First-principles data

ReO3-type ScF₃ by SCAN → C12 18.9 GPa, C13 18.9 GPa